Formula, System, Functional, Remark, Result
"B(OH)2-OSi(OH)3 + HF reaction in water (B–O cleavage, borosilicate glass cluster model)", "microsolvated by 6 extra waters, 1 mol/L etchant, associative route", ωB97M-V/C-PCM//B3LYP-D4, this method missed its lab check; the change with temperature is unreliable, log10 of the pseudo-first-order Eyring rate constant per bond in s⁻¹ at 80 °C and 1 mol/L etchant 3.5
aqueous reaction of the HF2⁻ ion with HfF3-NH2 (a model cluster for the oxidised surface of hafnium nitride) that breaks the Hf–N bond, "3 additional explicit water molecules, 1 M etchant, pathway in which the metal first binds the incoming group", DLPNO-CCSD(T)/CBS//B3LYP-D4 plus ωB97M-V/SMD solvation, "this method missed its lab check; the change with temperature is unreliable; the metal has fewer neighbors than in many solids, so may react far more easily than its film; the metal may hold too few waters; ωB97M-V's barriers on metals are below measured ones", log10 of the pseudo-first-order Eyring rate constant per bond in s⁻¹ at 80 °C and 1 mol/L etchant 4.9
"Si–Br bond-breaking reaction of Si(SiH3)3–Br, a cluster model for Si following halogen-based etching, with HF2⁻(aq)", "microsolvated by 6 extra waters, 1 mol/L etchant, associative route", ωB97M-V/C-PCM//B3LYP-D4, this method missed its lab check; the change with temperature is unreliable, log10 of the pseudo-first-order Eyring rate constant per bond in s⁻¹ at 80 °C and 1 mol/L etchant 7.8
solution-phase (water) cleavage of the Si–C bond in the SiC or SiCO model cluster Si(OH)2F–CH2SiH3 by two HF, "associative reaction path, 1 M etchant as a preformed complex, 3 added explicit waters", PBE0-D3(BJ)/SMD//B3LYP-D4, "this method missed its lab check; the change with temperature is unreliable; B3LYP-D4 and ωB97M-V disagree, so the saddle may be misplaced", log10 of the reaction rate per bond in 1/s from the Eyring equation at 80 °C with the preassociated etchant complex at 1 M -10.1
"aqueous cleavage of the Zn-O bond of Zn(OH)(H2O)2-OZn(OH)(H2O)2 (a cluster model of an oxide of In, Ga, Zn or Sn, such as IGZO or ITO) by Cl⁻", "3 additional explicit water molecules, 1 M etchant, pathway in which the metal first binds the incoming group", PBE0-D3(BJ)/SMD//B3LYP-D4, "this method missed its lab check; the change with temperature is unreliable; the metal has fewer neighbors than in many solids, so may react far more easily than its film; the metal may hold too few waters; ωB97M-V's barriers on metals are below measured ones; forms with a further bridge, which can be much lower, were left out", log10 of the pseudo-first-order Eyring rate constant per bond in s⁻¹ at 80 °C and 1 mol/L etchant 5.6
aqueous-phase hydrolysis of the Ti-O linkage by H3O⁺ in the Ti(OH)3-OTi(OH)3 cluster representing TiO2, "etchant 1 mol dm⁻³, 1 additional explicit solvent water, hydrolytic cleavage", LC-ωPBE-D3(BJ)/SMD//B3LYP-D4, "this method missed its lab check; the change with temperature is unreliable; the metal has fewer neighbors than in many solids, so may react far more easily than its film; the metal may hold too few waters; with so few waters the barrier may be far off; ωB97M-V's barriers on metals are below measured ones; forms with a further bridge, which can be much lower, were left out", log10 of the pseudo-first-order Eyring rate constant per bond in s⁻¹ at 80 °C and 1 mol/L etchant 6.0; log10 of the pseudo-first-order Eyring rate constant per bond in s⁻¹ at 160 °C and 1 mol/L etchant 7.1
the aqueous cleavage of the Si-Si bond of Si(SiH3)(OH)2-SiH3 (a cluster model of silicon) by HF2⁻, "6 further explicit waters, etchant at 1 mol/L, associative path", PBE0-D3(BJ)/SMD//B3LYP-D4, this method missed its lab check; the change with temperature is unreliable, log10 of the pseudo-first-order Eyring rate constant per bond in s⁻¹ at 80 °C and 1 mol/L etchant 2.9
the aqueous oxidation of the Si-Si bond of SiH2(SiH3)-SiH3 (a cluster model of silicon) by H2O2 with HCl, "3 further explicit waters, etchant at 1 mol/L, its parts already together, one-step oxidation", ωB97M-V/SMD//B3LYP-D4, this method missed its lab check; the change with temperature is unreliable, log10 of the reaction rate per bond in 1/s from the Eyring equation at 80 °C with the preassociated etchant complex at 1 M -8.3